Simulation summary

crystal & symmetry & system & theory & remark & result \\
\hline
amorphous indium gallium oxide with an atomic In:Ga ratio of 1:5 & - & Ga atom (bonded to 4 O; 3.90 Å from the defect) at interstitial H (charge -1; as a hydroxyl; nearest metals Ga at 2.4 Å, In at 2.6 Å, Ga at 2.6 Å, Ga at 2.9 Å and In at 3.2 Å) & HSE06 on r2SCAN geometries & such values missed their lab check; a learned potential made the glass; metals trap two of the electrons, and in HSE06 such forms are almost never as stable as charge +1; includes a lasting rearrangement of the glass & quadrupole coupling C_Q of ⁷¹Ga -15.8 MHz \\
Al(CH3)2Cl adsorbed on Al-terminated θ-CuAl2(001) precovered with 3.8 (Cp) per nm² & - & periodic surface cell of 1.83 square nanometres & r2SCAN+rVV10//rev-vdW-DF2 & the same calculation in rev-vdW-DF2 missed its lab check on clean surfaces; the surface itself rearranges; an adsorbed state may be short-lived; the search may have missed a lower arrangement of the layer & adsorption energy (negative if bound) -1.01 eV \\
HCOOH(ad) → CHOH(ad) + O(ad) on Mo(110) with toluene precoverage 1.1 nm⁻² & - & periodic surface cell of 1.75 square nanometres & harmonic transition-state theory on optB88-vdW//rev-vdW-DF2 & the same calculation in rev-vdW-DF2 missed its lab check on clean surfaces' barriers & log10 of the forward rate constant in s⁻¹ (200 °C) 8.4; log10 of the forward rate constant in s⁻¹ (300 °C) 9.2; log10 of the forward rate constant in s⁻¹ (400 °C) 9.8; log10 of the backward rate constant in s⁻¹ (300 °C, per site at unit coverages) -1.3 \\
Ru(0001) covered by a quarter monolayer of hcp-hollow O in a (2×2) structure & - & band of the bend of CH bonded to two C and Pt (mixed with the C-C stretch of CH bonded to two C and Pt; antisymmetric deformation of CH3 bonded to Pt; the highest in wavenumber of 5 such; one mode per cell) at the reacting site after the step Pt(MeCp)Me3 → C9H15Pt* + H* (Pt(MeCp)Me3 dissociates at a C-H bond of the ring's methyl), slab model with a cell area of 1.0 nm² & rev-vdW-DF2 & such values missed their lab check in r2SCAN+rVV10; the product may have lower forms & harmonic wavenumber 1401 cm-1 \\
amorphous Ga-Zn oxide (Ga:Zn = 1:1) & - & O atom (bonded to 3 Ga at 1.89 to 1.91 Å), defect-free, quenched sample 5 & r2SCAN with semicore states & such values missed their lab check; a learned potential made the glass & quadrupole coupling C_Q of ¹⁷O 5.18 MHz \\
the gas-phase dissociative ionization e⁻ + AsMe2(SMe) → AsMe2 + SMe⁺ (rearranged) + 2 e⁻ & - & - & ωB97M-V//ωB97X-D3(BJ) & not checked against measurements & thermochemical threshold energy at 0 K 10.44 eV \\
AlSc & Pm$\bar{3}$m, cubic & Mg diffusion via vacancies, substitutional on the Sc site, paired with V_Sc & RPBE on r2SCAN geometries & not checked against measurements & solute-vacancy binding energy (positive if they attract) 0.05 eV \\
intermediate in the aqueous oxidation of the Si-Si bond of SiH2-Si on an edge of a ten-atom cage cut from silicon and capped with H, as on a (100) face (a cluster model of silicon) by H2O2 with F⁻ & - & 3 further explicit waters, etchant at 1 mol/L, its parts already together, multistep oxidation; at this point: adduct & B3LYP-D4/C-PCM & - & Si-Si distance (bond to the leaving group) 2.367 Å; Si-O distance (new bond) 1.929 Å; angle between the new bond and the bond to the leaving group 85 degrees \\
gas-phase silylation Ru(CH$_{2}$CHCH$_{2}$)$_{2}$(1,5-C8H12) + Si$_{2}$H$_{6}$ → Ru(CH$_{2}$CHCH$_{2}$)(SiH$_{3}$)(1,5-C8H12) + SiH$_{3}$CH$_{2}$CHCH$_{2}$ & - & cod: 1,5-cyclooctadiene & PW6B95-D3(BJ)//ωB97X-D3(BJ) & not checked against measurements & reaction enthalpy at 298 K 21.3 kJ/mol \\
cubic indium oxide & - & complex of a Ti substitutional on In and a N substitutional on O, lowest-energy structure taken separately for each charge & DFT-HSE06 & not checked against measurements & change in formation energy at a hydrostatic volume change of -1.5% (charge 0) -107 meV; change in formation energy at a hydrostatic volume change of +1.5% (charge 0) 103 meV; change in formation energy at -2% biaxial strain in the (001) plane in the most favourable orientation (charge 0) -157 meV; change in formation energy at +2% biaxial strain in the (001) plane in the most favourable orientation (charge 0) 120 meV; change in formation energy at -1% strain under uniaxial stress along [110] in the most favourable orientation (charge 0) -30 meV; change in formation energy at +1% strain under uniaxial stress along [110] in the most favourable orientation (charge 0) 15 meV \\
interstitial O near the interface of amorphous La2O3 on amorphous SiO2 & - & 2.7 Å into the amorphous La2O3 from interface 1, bonded to 2 La + 1 O at charge 0, bonded to 3 La + 1 Si at charge -2 & HISS & one site in one model; a metastable level in HSE06; the same calculation in HSE06 missed its lab check & transition level above valence band of amorphous La2O3 (0/-1) 2.30 eV \\
Y-doped wurtzite AlN with Y on 33.3% of cation sites & - & (0001) layer under equibiaxial strain of +3%, one Al$_{32}$Y$_{16}$N$_{48}$ special quasi-random cell, domain-wall-free polarity inversion through the h-BN-like layered structure & HSE06 on r2SCAN+rVV10 geometries & not checked against measurements & switching barrier 186.8 meV per formula unit \\